First-principles data

Within r2SCAN+rVV10, CaMg3O4 (space group Pm-3m) is found to have a bulk modulus B0 of 150 GPa.

GeNa3Te3 (space group P2_1/c) was studied in r2SCAN+rVV10, where its bulk modulus B0 equals 20 GPa.

Al3GdNi2 (space group P6/mmm) was studied in r²SCAN, where its bulk modulus B0 equals 121 GPa.

Within GGA-PBEsol, Pd2Te2Y5 (space group Cmce) is found to have a bulk modulus B0 of 69 GPa.

Al7Ti6 (space group R-3m) was studied in r²SCAN, where its bulk modulus B0 equals 115 GPa.

BBr5Pr4 (space group C2/m) was studied in r2SCAN+rVV10, where its bulk modulus B0 equals 30 GPa.

Within r2SCAN+rVV10, C6H12O8·H2O (space group C2/c) is found to have a bulk modulus B0 of 20 GPa.

Within r²SCAN, Ge2Ru2Y (space group I4/mmm) is found to have a bulk modulus B0 of 147 GPa.

Cu8AlSi2 (space group Immm) was studied in r²SCAN, where its bulk modulus B0 equals 147 GPa.

Within r²SCAN, C2CoY (space group Amm2) is found to have a bulk modulus B0 of 179 GPa.

Within r²SCAN, Mn2Ru7 (space group P-3m1) is found to have a bulk modulus B0 of 235 GPa.

Within r2SCAN+rVV10, CaFeO6Te (space group C2) is found to have a bulk modulus B0 of 112 GPa.

CdGe2Na2Se6 (space group Cc) was studied in r²SCAN, where its bulk modulus B0 equals 23 GPa.

Within r2SCAN+rVV10, Pt2Sb3Te (space group P-3m1) is found to have a bulk modulus B0 of 62 GPa.

Within r²SCAN, O7Pt2Sc2 (space group Fd-3m) is found to have a bulk modulus B0 of 226 GPa.

Within r2SCAN+rVV10, KNaS2 (space group P6_3/mmc) is found to have a bulk modulus B0 of 25 GPa.

Within r2SCAN+rVV10, wurtzite HgS (space group P6_3mc) is found to have a bulk modulus B0 of 62 GPa. In the lab, HgS (cinnabar, P3121) shows a bulk modulus of 19.4 GPa (diamond-anvil powder XRD).

Within r²SCAN, Au5Ca2Zn5 (space group Pmmm) is found to have a bulk modulus B0 of 93 GPa.

Ba3O20Si4TeZn6 (space group C2/m) was studied in r²SCAN, where its bulk modulus B0 equals 110 GPa.

Within r2SCAN+rVV10, B2C6Ca (space group Amm2) is found to have a bulk modulus B0 of 144 GPa.

MgAl2S4 (space group Pnma) was studied in r²SCAN, where its bulk modulus B0 equals 71 GPa.

Within r2SCAN+rVV10, Tl4SrCl6 (space group R-3c) is found to have a bulk modulus B0 of 21 GPa.

BiInTe (space group Pbam) was studied in r2SCAN+rVV10, where its bulk modulus B0 equals 23 GPa.

Within r2SCAN+rVV10, BiTl7 (space group I4/mmm) is found to have a bulk modulus B0 of 37 GPa.